Calculated properties

formula & symmetry & system & method & remark & result \\
\hline
the reaction SiHCH3* → SiCH3* + H* on Mo/Si-terminated tetragonal MoSi2(110) & - & - & optB88-vdW//rev-vdW-DF2 & not checked against measurements & ΔE$_{rxn}$ (species adsorbed separately) 0.12 eV \\
hexagonal lanthana & - & strontium–silicon defect pair (Sr$_{\mathrm{La}}$–Si$_{\mathrm{La}}$), charge -2, C1 symmetry, local vibrational mode: the highest of 2, mainly a stretch of O-Si & HSE06 at r2SCAN's lattice & its lab check passed, but had no case like this; the structure may be metastable in r2SCAN & harmonic wavenumber ν̃ 713 cm^-1 \\
silanol-terminated SiO$_{2}$ (α-cristobalite, (101) face) with 4.9 single ≡Si–OH sites per nm² & - & C atom (in C6H18N3Zr; bonded to 3 H and C; one of 2 alike) of the adsorbed product of the step O-Zr(NEtMe)3* + NH3 → O-Zr(NH2)(NEtMe)2* + HNEtMe (earlier: Zr(NEtMe)4 binds at O-H and loses NEtMe as HNEtMe), adsorption density 0.61 nm⁻² & PBEsol ΔSCF on r2SCAN+rVV10 geometries & not checked against measurements; the product may have lower forms & C 1s binding energy shift vs. C bonded to 3 H and C in gas-phase TEMAZ -0.29 eV \\
gaseous Me-amd & - & name: the neutral radical of the N,N'-dimethylacetamidinato ligand & binary-encounter-Bethe (BEB) theory on G0W0 levels//ωB97X-D3(BJ) & this method missed its lab check & total electron-impact ionization cross section at the peak 15.4 Å² \\
clean m-ZrO$_{2}$($\bar{1}$11) & - & I atom (bonded to Zr of the surface) of intact adsorbed SiH2I2, adsorption density 0.75 nm⁻² & PBEsol ΔSCF on r2SCAN+rVV10 geometries & not checked against measurements; partly dissociated, with a bond stretched by over 18%; at best metastable, as a reacted form is lower & I 3d5/2 XPS chemical shift referenced to the I atom bonded to Si in the free SiH$_{2}$I$_{2}$ molecule -2.39 eV \\
a-InGaZnO (In:Ga:Zn = 1:3:6) & - & O atom (bonded to 2 Ga and 1 Zn; 3.17 Å from the defect) at interstitial H (charge -1; as H on metal; nearest metals Zn at 1.7 Å, Ga at 1.9 Å, Ga at 2.8 Å, In at 2.8 Å and Zn at 2.9 Å) & HSE06 on r2SCAN geometries & such values missed their lab check; a learned potential made the glass; usually not the lowest form at this charge & oxygen-17 quadrupolar coupling C_Q 5.43 MHz \\
complex of Hf(SiCl$_{3}$)F$_{3}$ with SiCl$_{3}$F resulting from gas-phase silyl group transfer between HfF$_{4}$ and Si$_{2}$Cl$_{6}$ & - & spin singlet & ωB97X-D3(BJ) & - & Si–F separation for the bond created by the reaction 1.62 angstrom; bond order (Mayer) of the Si–F bond formed on going from reactants to products 0.94 \\
isolated Fe adatom at the A-type step (square microfacet) of Ir(111) & - & - & DFT-PBEsol & the same calculation in r2SCAN+rVV10 missed its lab check on metal adatoms & adsorption energy at the step foot, relative to the free atom (negative = bound) -6.150 eV \\
aqueous conversion of [Sc(C6H4O2)(H2O)4]⁺ (octahedral, singlet, ligand bound by 2 phenolic O) to [Sc(C6H4O2)(H2O)5]⁺ (pentagonal bipyramidal, singlet, ligand bound by 2 phenolic O) & - & balanced by liquid water; ligand, in any protonation state: catecholate & PBE0-D3(BJ)/SMD//B3LYP-D4 with no outer waters & not checked against measurements & Gibbs energy change under standard-state conditions at 25 °C 10.2 kJ/mol \\
amorphous In-Ga-Zn oxide (In:Ga:Zn = 1:4:1) & - & O atom (neighbours Ga at 1.86 Å (which has 5 O), Ga at 1.88 Å (5 O), Ga at 1.91 Å (5 O)), defect-free, quenched sample 7, 1 eV broadening, energy scale calibrated to ZnO's measured peak & r2SCAN with a full core hole & not checked against measurements; a learned potential made the glass & cross section at the 1st of 2 maxima in the O K-edge NEXAFS spectrum 1.16 Mb; O K-edge XANES peak height (absolute cross section, 2nd of 2 peaks) 0.49 Mb \\
bixbyite indium(III) oxide & - & zinc–magnesium defect pair (Zn$_{\mathrm{In}}$–Mg$_{\mathrm{In}}$), charge -1, spin 1/2, on the In site with 6 O at a mean 2.18 Å and the In site with 6 O at a mean 2.19 Å, about C1 symmetry, nucleus: O with 1 Zn at 2.10 Å, 1 Mg at 2.12 Å and 2 In at 2.14 to 2.20 Å, 2.87 Å from the atom with the most spin & DFT-HSE06 & this charge is never the stable one & ¹⁷O Fermi contact term -6.66 MHz; ¹⁷O anisotropic HFCC A$_{aniso}$ (A∥ = A$_{iso}$ + 2A_aniso) -6.71 MHz; electric quadrupole interaction constant eQV_zz/h of O-17 -2.53 MHz; EFG asymmetry parameter η 0.65; ∫(ρ↑ − ρ↓) dV over the atom's Voronoi cell 0.038 electrons; s contribution to the site's PAW-sphere spin magnetisation 0.001 electrons \\
2H-molybdenum diselenide & P6$_{3}$/mmc, No. 194 & interstitial palladium atom, growth conditions chosen to minimise the dopant's formation energy, Pd chemical potential -0.02 eV referenced to the element & r2SCAN+rVV10 with HSE06 band edges & a lower state may be missing; not checked against measurements & energy of formation for net charge 0 with the electron chemical potential at the VBM 1.39 eV; defect formation energy with E$_{F}$ halfway between the VBM and CBM 1.39 eV \\
silicon vacancy (V_Si) in the vicinity of the Si(001)-Si$_{4}$O$_{5}$N$_{2}$ interface & - & at a depth of 7.7 Å in the Si from interface 1, site bound to 4 Si, Fermi energy at the Si valence band edge, Si as reference state & DFT-r2SCAN & one site in one model; not checked against measurements & defect formation energy in charge state +2 4.18 eV; defect formation energy in charge state -1 4.26 eV; defect formation energy in charge state -2 5.08 eV \\
adsorbate-free W(110) & - & surface W atom (bonded to 10 W, and to Ta of the adsorbate; 0.1 Å below the adsorbate-free surface's top heavy atom) beside intact adsorbed TaCl5, adsorption density 0.88 nm⁻² & r2SCAN ΔSCF on r2SCAN+rVV10 geometries & its lab check passed, but had no case like this; partly dissociated, with a bond stretched by over 18%; at best metastable, as a reacted form is lower & W 4f7/2 core-level binding energy relative to E$_{F}$ (calibrated against one experimental peak) 30.76 eV; ΔBE(W 4f7/2) vs. the substrate peak -0.63 eV; W 4f7/2 XPS shift due to initial-state effects, measured from the substrate's own peak -0.58 eV; final-state contribution to the W 4f7/2 core-level shift relative to the substrate peak -0.05 eV \\
rutile tin dioxide & P4$_{2}$/mnm, No. 136 & palladium dopant on a tin site, q = -1, S = 1/2, ~C_2h & PBEsol on HSE06 geometries & - & summed spin population Σρ(O) 0.41 electrons; summed spin population Σρ(Pd) 0.52 electrons; summed spin population Σρ(Sn) 0.06 electrons \\
Mo (molybdenum) & Im$\bar{3}$m, No. 229 & Ru-F pair (Ru on Mo's site and F off-centre on a vacant Mo site), cell with 108 lattice sites, actual separation 3.30 Å, nominal site separation 3.15 Å, 2 bridging host atoms, F 5-fold coordinated to Mo & DFT-r2SCAN & - & relaxation volume change ΔV$_{rel}$ on pairing -0.2 Å³; largest displacement among the host lattice atoms 0.07 angstrom; Bader charge on Ru -0.88 e; shortest ruthenium-molybdenum distance 2.72 angstrom; displacement of Ru from the ideal lattice site 0.04 angstrom; Bader charge on F -0.79 e \\